amorphous indium-zinc oxide (1:2 In:Zn), Zn atom (neighbours O at 1.93, 1.97, 1.98 and 2.13 Å; nearest metal Zn at 2.78 Å; 2.7 Å from the defect) at interstitial H (charge +1; as a hydroxyl; nearest metals Zn at 2.5 Å, Zn at 2.5 Å, Zn at 2.7 Å, Zn at 2.7 Å and In at 2.8 Å)
functional: HSE06 on r²SCAN geometries
remark: such values missed their lab check; a learned potential made the glass
quadrupole coupling C_Q of ⁶⁷Zn: 23.2 MHz
field-gradient asymmetry η: 0.66

amorphous In-Ga-Zn oxide (In:Ga:Zn = 5:1:6), O atom (bonded to 2 In and 2 Zn; 2.41 Å from the defect) at interstitial H (charge -1; as H on metal; nearest metals Zn at 1.6 Å, Zn at 1.9 Å, In at 2.0 Å, Zn at 2.2 Å and In at 3.4 Å)
functional: DFT (r2SCAN)
remark: such values missed their lab check; a learned potential made the glass; usually not the lowest form at this charge
quadrupole coupling C_Q of ¹⁷O: 2.48 MHz
field-gradient asymmetry η: 0.50

S migration (outward) at NbSi2(10-12) (Si termination), 1.0 at./nm² of S, subsurface-to-surface migration between the most stable sites, starting depth up to 2.15 Å
functional: rev-vdW-DF2
remark: not checked against measurements; a host atom moved far off its site; metastable, as a structure with a displaced host atom lies over 1 eV lower; a lower route may have been missed; the saddle leads to a state with a displaced host atom
overall barrier (without zero-point energy): 0.23 eV

gas-phase reaction Re(CF3)(CO)5 → Re(CF3)(CO)4 + CO
functional: a collision-limit estimate on ωB97M-V//PBE0-D3(BJ)
remark: not checked against measurements
log10 of an upper bound on the high-pressure rate constant in s⁻¹ (200 °C): -0.1
log10 of an upper bound on the high-pressure rate constant in s⁻¹ (300 °C): 3.1
log10 of an upper bound on the high-pressure rate constant in s⁻¹ (400 °C): 5.3

4H-carborundum, phosphorus–phosphorus complex (P_Si–P_C), 4H polytype, charge 0, Cs symmetry, local vibrational mode: the highest of 3, mostly of atoms other than the defect's P, in a phonon gap
functional: RPBE at r²SCAN's lattice
remark: its lab check passed, but had no case like this
harmonic wavenumber: 713 cm-1

alpha-aluminum(III) oxide [R-3c], nitrogen–hafnium complex (N_O–Hf_Al), charge +1, spin 1/2, about C1 symmetry, nucleus: O with 4 Al at 1.86 to 1.98 Å, 2.66 Å from the atom with the most spin
functional: hybrid DFT (HSE06)
net p spin on the atom (in its PAW sphere): 0.016 electrons

OH(ads) on Rh(111) (1.9 CH3C5H4/nm² preadsorbed), supercell area of 1.57 nm²
functional: rev-vdW-DF2
net Bader charge on the adsorbate: -0.48 e
work function change on adsorption: 0.01 eV
highest harmonic wavenumber of the adsorbate: 3525 cm-1

Ta4N3 [I4/mmm], substitutional platinum on the nitrogen site, B1-derived structure with ordered vacancies, energetically preferred inequivalent site
functional: DFT (r2SCAN)
Bader charge of Pt: -1.74 e
magnetic moment of Pt: 0 μB
relaxation volume: 17.5 Å³
shortest Pt-Ta distance: 2.43 Å
shortest Pt-N distance: 3.10 Å

ScF3(100) at its fivefold site, ligand transfer F* + Sn(acac)2 → acac* + SnF(acac), which hands acac to a top Sc atom (originally bonded to 5 F), 1.62 nm² cell
functional: r²SCAN+rVV10
remark: the saddle covers only a later part of the step
Bader charge of the reacting Sc atom at the transition state: 2.27 e
Bader charge of the reacting F atom at the transition state: -0.76 e
Bader charge of the reacting Sn atom at the transition state: 1.49 e

Co(C7H5O2)(H2O)5⁺ (aq), octahedral, quartet, ligand bound by 1 carboxyl O; ligand, in any protonation state: benzoate
functional: B3LYP-D4/C-PCM with no outer waters
bond length from Co to the ligand's carboxyl O: 2.058 Å
shortest bond length from Co to water: 2.118 Å
longest bond length from Co to water: 2.159 Å

MoI4 + SiCl3 → MoI3 + SiCl3I (abstraction, gas phase)
functional: PBE0-D3(BJ)//ωB97X-D3(BJ)
remark: the same calculation in ωB97M-V missed its lab check on transition metals' reaction enthalpies
reaction enthalpy at 298 K: -73.1 kJ/mol

YAG (Y3Al5O12) [Ia-3d], interstitial Cr, with the pure elements as reservoirs
functional: rev-vdW-DF2 with HSE06 band edges
remark: a lower state may be missing; an unsure finite-size correction; not checked against measurements
formation energy with Fermi level in mid gap: 3.78 eV
most stable charge with Fermi level in mid gap: 3 e